PET-MAD-S 1.6 (machine-learned potential) run on Sr5Se2S2Te (Cm) finished: aggregate shear-wave velocity VS = 2.626 km s⁻¹, Debye temperature ΘD from the average sound velocity = 276.4 K
hybrid DFT (HSE06) run on CaLi2SiSTe3 (Cm) finished: aggregate shear-wave velocity VS = 1.855 km s⁻¹, Debye temperature ΘD from the average sound velocity = 206.3 K
EAM (force field) run on Co2 Ni1 Pt5 (I4/mmm) finished: aggregate shear-wave velocity VS = 2.007 km s⁻¹, Debye temperature ΘD from the average sound velocity = 283.8 K
PET-OMAD-S (machine-learned potential) run on La3 Y1 (Pm3̄m) finished: aggregate shear-wave velocity VS = 0.951 km s⁻¹, Debye temperature ΘD from the average sound velocity = 99.72 K; vs observed: La0.75Y0.25 (alloy, dhcp, P63/mmc): Debye temperature 170 K